Simulation summary

At the BEEF-vdW on rev-vdW-DF2 geometries level, an ordered monolayer of the carboxylic acid C13H26O2 (R-COOH → RCOO* + ½ H2, R = dodecyl) on bare (110)-oriented NiAl surface (remark: this kind of calculation missed its lab check) shows a surface density that minimises the energy per molecule, of the two values 3.46 and 4.33 of 4.33 molecules/nm². According to r2SCAN+rVV10 on rev-vdW-DF2 geometries, an ordered monolayer of the sulfonic acid C10H5F17O3S (R-SO3H → RSO3* + H*, R = 1H,1H,2H,2H-perfluorodecyl, H* on a surface anion) on unmodified ZrO2(001) in the monoclinic phase (remark: this kind of calculation missed its lab check; at one density or more, includes a rearrangement of the surface) has a grafting density σ with minimum energy per molecule (σ = 1.86, 2.48 or 3.73) of 1.86 molecules/nm². According to optB88-vdW on rev-vdW-DF2 geometries, an ordered monolayer of the carboxylic acid C11H5F17O2 (R-COOH → RCOO* + ½ H2, R = 1H,1H,2H,2H-perfluorodecyl) on bare Re(0001) (remark: this kind of calculation missed its lab check) has a grafting density σ with minimum energy per molecule (σ = 2.54, 3.05 or 3.81) of 3.81 molecules/nm². According to BEEF-vdW on rev-vdW-DF2 geometries, an ordered monolayer of the carboxylic acid C7H6O2 (R-COOH → RCOO* + ½ H2, R = phenyl) on bare Cu(110) (remark: this kind of calculation missed its lab check) has a grafting density σ with minimum energy per molecule (σ = 3.19, 3.72 or 4.46) of 3.72 molecules/nm². According to r2SCAN+rVV10 on rev-vdW-DF2 geometries, an ordered monolayer of the carboxylic acid C12H24O2 (R-COOH → RCOO* + ½ H2, R = undecyl) on clean Al(111) single-crystal surface (remark: this kind of calculation missed its lab check) has a grafting density σ with minimum energy per molecule (σ = 3.63, 4.15 or 4.84) of 4.84 molecules/nm². According to optB88-vdW on rev-vdW-DF2 geometries, an ordered monolayer of the amine C12H27N (R-NH2 → RNH2*, R = dodecyl) on bare (10-10)-oriented GaN surface (remark: this kind of calculation missed its lab check; at one density or more, protons moved, so the layer isn't quite the equation's product) has a grafting density σ with minimum energy per molecule (σ = 2.43, 3.04 or 4.06) of 3.04 molecules/nm². At the rev-vdW-DF2 level, an ordered monolayer of the alkyne C6H10 (R-C≡CH → RCC* + ½ H2, R = butyl) on bare Ag(111) (remark: this kind of calculation missed its lab check) shows a grafting density σ with minimum energy per molecule (σ = 3.97, 4.63 or 5.56) of 3.97 molecules/nm². According to BEEF-vdW on rev-vdW-DF2 geometries, an ordered monolayer of the phosphonic acid C11H26NO3P (R-PO(OH)2 → RPO3H* + ½ H2, R = 11-aminoundecyl) on bare (110)-oriented RuAl surface (remark: this kind of calculation missed its lab check; r2SCAN+rVV10's magnetism here may be an artefact) has a surface density that minimises the energy per molecule, of the two values 3.19 and 3.99 of 3.19 molecules/nm². According to optB88-vdW on rev-vdW-DF2 geometries, an ordered monolayer of the thiol C8H18S (R-SH → RS* + H*, R = octyl, H* on a surface anion) on clean (1-102) facet of α-phase Al2O3 (remark: this kind of calculation missed its lab check) has a surface density that minimises the energy per molecule, of the two values 2.74 and 4.11 of 4.11 molecules/nm². At the optB88-vdW on rev-vdW-DF2 geometries level, an ordered monolayer of the thiol C12H10S (R-SH → RS* + H*, R = biphenyl-4-yl, H* on a surface anion) on bare rutile SnO2(110) (remark: this kind of calculation missed its lab check; sensitive to the slab's thickness) shows a grafting density σ with minimum energy per molecule (σ = 2.33, 3.11 or 4.66) of 2.33 molecules/nm². At the rev-vdW-DF2 level, an ordered monolayer of the phosphonic acid C10H6F17O3P (R-PO(OH)2 → RPO3* + H2, R = 1H,1H,2H,2H-perfluorodecyl) on clean Au(111) single-crystal surface (remark: this kind of calculation missed its lab check; without the herringbone reconstruction) shows a grafting density σ with minimum energy per molecule (σ = 2.29, 2.75 or 3.43) of 2.75 molecules/nm². According to optB88-vdW on rev-vdW-DF2 geometries, an ordered monolayer of the sulfonic acid C10H5F17O3S (R-SO3H → RSO3* + ½ H2, R = 1H,1H,2H,2H-perfluorodecyl) on clean Ru(0001) single-crystal surface (remark: this kind of calculation missed its lab check) has a grafting density σ with minimum energy per molecule (σ = 2.27, 2.65 or 3.17) of 3.17 molecules/nm².